Computed values

crystal  space group  case  theory  remark  result
(-111)-oriented monoclinic HfO2 with a hydroxylated surface holding 2.3 terminal OH, 2.3 bridged OH and 2.3 H2O per square nanometre  -  N atom (in C8H26N4Zr; bonded to 2 C and Zr; one of 2 alike) of reacted Zr(NMe2)4 (turned into C8H26N4Zr (with H2 from the slab, on O)), adsorbed at an areal density of 0.76/nm²  HSE06 ΔSCF on r²SCAN+rVV10 geometries  not checked against measurements; other products may be lower  N 1s CLS (reference: N coordinated to 2 C and 1 Zr in a free Zr(NMe2)4 molecule) 0.66 eV
bare Ta(110)  -  N atom (in C6H18HfN3; bonded to 2 C and Hf) of the adsorbed product of the step Hf(NMe2)4 → Hf(NMe2)3* + NMe2*, coverage 0.81 per nm²  r²SCAN ΔSCF on r²SCAN+rVV10 geometries  not checked against measurements; the product may have lower forms; the hole is probably overscreened in this small cell; a charge-transfer final state, so the main line may lie higher  vacuum-referenced N 1s binding-energy shift (work function of the adsorbate-free surface added) vs. N bonded to 2 C and Hf in gas-phase tetrakis(dimethylamino)hafnium 0.15 eV; final-state (screening) part of the N 1s shift (relative to N bonded to 2 C and Hf in gaseous Hf(NMe2)4, after adding the adsorbate-free surface's work function) -1.72 eV
TaN(001)/amorphous Al2O3/TaN(001) with an excess of 4.8 O atoms nm⁻²  -  N atom (bonded to 5 Ta at 2.07 to 2.34 Å; 2.3 Å from the defect's centre; 4.0 Å into the electrode from the electrode's other outer plane) at interstitial O (3.3 Å into the electrode from the electrode's outer plane) in a stack  r²SCAN ΔSCF  atoms' shifts narrowly missed their lab check; one small model of the interface; the stack has a lower, rebuilt form; includes a wider rearrangement of the stack  defect-induced shift in the N 1s binding energy of the same atom -1.09 eV
AlN  -  Hf-Li pair (HfAl–LiAl), charge -1, atom: N with 2 Al at 1.83 Å, 1 Hf at 1.96 Å and 1 Li at 2.08 Å, 2.0 Å from the defect  PBEsol ΔSCF on r²SCAN geometries  such values missed their lab check  ΔBE(N 1s) vs. defect-free bulk -1.17 eV
bare Pnma-NiSi(010) (shortest cell edge along b)  -  N atom (bonded to 2 C and Ta, and to Si of the surface) of intact adsorbed Ta(NtBu)(NEt2)3, adsorbed at an areal density of 0.44/nm²  RPBE ΔSCF on r²SCAN+rVV10 geometries  not checked against measurements; the thin slab distorts; the surface is metastable, as it has a lower form  core-level N 1s binding-energy shift (relative to N bonded to 2 C and Ta in gaseous Ta(NtBu)(NEt2)3, after adding the adsorbate-free surface's work function) 1.05 eV
α-Al2O3 (0001) (hydroxylated, bridging OH: 15.3 nm⁻²)  -  N atom (in a molecule with no bond to the surface; bonded to 2 C and Mo; one of 2 alike) of intact adsorbed Mo(NtBu)2(NMe2)2, adsorbed at an areal density of 0.73/nm²  PBEsol ΔSCF on r²SCAN+rVV10 geometries  not checked against measurements  N 1s ΔEB vs. gas-phase Mo(NtBu)2(NMe2)2 N bonded to 2 C and Mo -0.70 eV
pristine Si0.5Ge0.5(100) with buckled dimers in a p(2×2) arrangement  -  N atom (in H6NSi2; bonded to 2 Si, and to Si of the surface) of reacted trisilylamine (split into SiH3 (on Ge) and H6NSi2 (on Si)), adsorbed at an areal density of 0.82/nm²  PBEsol ΔSCF on r²SCAN+rVV10 geometries  not checked against measurements; one random arrangement of the alloy; other products may be lower  ΔBE(N 1s) vs. gas-phase SiH3(NSi2H6) (reference N bonded to 3 Si) -1.58 eV
h-BN  P63/mmc  Be on B's site next to C on B's site, at the measured lattice, charge 0, atom: N with 1 C at 1.33 Å, 1 B at 1.46 Å and 1 Be at 1.59 Å, 1.3 Å from the defect  PBEsol ΔSCF on r²SCAN geometries  such values missed their lab check  ΔBE(N 1s) vs. defect-free bulk 0.35 eV
(0001) surface of β-Si3N4 with NH2 and NH coverages of 6.0 and 6.0 nm⁻²  -  N atom (in C8H21N3Ta; bonded to C and Ta) of the adsorbed product of the step N-Ta(NtBu)(NEt2)2* + NH3 → N-Ta(NtBu)(NH2)(NEt2)* + HNEt2 (earlier: Ta(NtBu)(NEt2)3 binds at N-H and loses NEt2 as HNEt2), adsorbed at an areal density of 0.67/nm²  HSE06 ΔSCF on r²SCAN+rVV10 geometries  not checked against measurements; the product may have lower forms  core-level N 1s binding-energy shift (relative to N bonded to C and Ta in gaseous Ta(NtBu)(NEt2)3) -0.69 eV
amorphous Al2O3 between TiN(001) electrodes with 5.2 more O per nm²  -  N atom (bonded to 5 Ti at 2.04 to 2.20 Å; 2.3 Å from the defect's centre; in the electrode's outer plane) at Si on Al's site (2.2 Å into the amorphous Al2O3 from the electrode's outer plane) in a stack  LAK ΔSCF on r²SCAN geometries  atoms' shifts narrowly missed their lab check; one small model of the interface; the stack has a lower, rebuilt form  defect-induced shift in the N 1s binding energy of the same atom 0.06 eV
OH- and H-passivated Si(100)-2×1 (one of each per dimer, OH lining one side of the row and H the other)  -  N atom (in a molecule with no bond to the surface; bonded to 3 C; one of 2 alike) of intact adsorbed 1,3-dimethylimidazol-2-ylidene, adsorbed at an areal density of 0.85/nm²  HSE06 ΔSCF on r²SCAN+rVV10 geometries  not checked against measurements; the surface is metastable, as it has a lower form; at best metastable, as a reacted form is lower; less sure, as electrons probably drifted into a level that the hole pulls down  chemical shift of the N 1s binding energy relative to N bonded to 3 C in gaseous IMe 0.26 eV
(101)-oriented α-cristobalite SiO2 with surface concentrations of 2.4 × 10¹⁴ OSi(CH3)3/cm² and 2.4 × 10¹⁴ OH/cm²  -  N atom (in a molecule with no bond to the surface; bonded to 2 C) of intact adsorbed 1,2,4-triazole, adsorbed at an areal density of 0.61/nm²  r²SCAN ΔSCF on r²SCAN+rVV10 geometries  not checked against measurements; one of several forms of this termination  core-level N 1s binding-energy shift (relative to N bonded to 2 C in gaseous triazole) -0.97 eV; initial-state part of the N 1s shift (relative to N bonded to 2 C in gaseous triazole) -0.01 eV; final-state (screening) part of the N 1s shift (relative to N bonded to 2 C in gaseous triazole) -0.96 eV